Computed values

r2SCAN with HSE06's shift run on Al0.6Si0.26Hf0.14O1.7 glass (remark: a learned potential made the glass) finished: calculated Tauc bandgap E_g = 6.185 eV, refractive index n at λ = 633 nm = 1.704
r2SCAN with HSE06's shift run on Al0.34Ta0.34Hf0.32O2 glass (remark: a learned potential made the glass) finished: calculated Tauc bandgap E_g = 4.936 eV, refractive index n at λ = 633 nm = 1.983
r2SCAN with HSE06's shift run on Ti0.6Ta0.4O2.2 glass (remark: a learned potential made the glass) finished: calculated Tauc bandgap E_g = 4.152 eV, refractive index n at λ = 633 nm = 2.260
r2SCAN with HSE06's shift run on Y0.9Hf0.1O1.55 glass (remark: a learned potential made the glass) finished: calculated Tauc bandgap E_g = 5.337 eV, refractive index n at λ = 633 nm = 1.996
r2SCAN with HSE06's shift run on Ti0.56Ge0.31Al0.07La0.06O1.935 glass (remark: a learned potential made the glass) finished: calculated Tauc bandgap E_g = 4.261 eV, refractive index n at λ = 633 nm = 2.091
r2SCAN with HSE06's shift run on Al0.43Sc0.29Hf0.28O1.64 glass (remark: a learned potential made the glass) finished: calculated Tauc bandgap E_g = 5.708 eV, refractive index n at λ = 633 nm = 1.942
r2SCAN with HSE06's shift run on silicon calcium oxynitride glass (Ca/(Si+Ca) = 0.16, N/(N+O) = 0.67) (remark: a learned potential made the glass) finished: calculated Tauc bandgap E_g = 4.765 eV, refractive index n at λ = 633 nm = 1.866
r2SCAN with HSE06's shift run on Ta0.61Al0.39O2.11 glass (remark: a learned potential made the glass) finished: calculated Tauc bandgap E_g = 4.892 eV, refractive index n at λ = 633 nm = 1.960
r2SCAN with HSE06's shift run on Hf0.76Ge0.24O2 glass (remark: a learned potential made the glass) finished: calculated Tauc bandgap E_g = 5.198 eV, refractive index n at λ = 633 nm = 1.998
r2SCAN with HSE06's shift run on As0.18Sb0.29Te0.53 glass (remark: a learned potential made the glass; this method failed a lab check: Tauc gap, between like materials) finished: calculated Tauc bandgap E_g = 0.534 eV
r2SCAN with HSE06's shift run on Si0.32Se0.68 glass (remark: a learned potential made the glass; this method failed a lab check: Tauc gap, between like materials) finished: calculated Tauc bandgap E_g = 2.662 eV
r2SCAN with HSE06's shift run on amorphous Hf75Zr17Si8 oxide (remark: a learned potential made the glass) finished: calculated Tauc bandgap E_g = 5.414 eV, refractive index n at λ = 633 nm = 2.079
r2SCAN with HSE06's shift run on silicon aluminum oxynitride glass (Al/(Si+Al) = 0.4, N/(N+O) = 0.36) (remark: a learned potential made the glass) finished: calculated Tauc bandgap E_g = 5.419 eV, refractive index n at λ = 633 nm = 1.750
r2SCAN with HSE06's shift run on Hf0.35Ta0.24Si0.22La0.19O2.025 glass (remark: a learned potential made the glass) finished: calculated Tauc bandgap E_g = 5.235 eV, refractive index n at λ = 633 nm = 1.956
r2SCAN with HSE06's shift run on As0.22Te0.66Se0.12 glass (remark: a learned potential made the glass; this method failed a lab check: Tauc gap, between like materials) finished: calculated Tauc bandgap E_g = 0.544 eV
r2SCAN with HSE06's shift run on Hf0.51Al0.24Sr0.16Ti0.09O1.72 glass (remark: a learned potential made the glass) finished: calculated Tauc bandgap E_g = 4.750 eV, refractive index n at λ = 633 nm = 1.959